Simulation summary

Q: What does r2SCAN meta-GGA give for Mo4Ta3Ti in P4/mmm?
A: The lattice constant a is 4.529 Å and the lattice constant c is 6.402 Å.

Task: estimate the r2SCAN meta-GGA result for a Cl_F center (next to 1 Sc) in Ag2CoF7Sc in Imma (substituted fraction x = 1/28) (remark: not the ground state).
Answer: lattice constant a 7.464 Å, lattice constant b 10.55 Å and lattice constant c 7.898 Å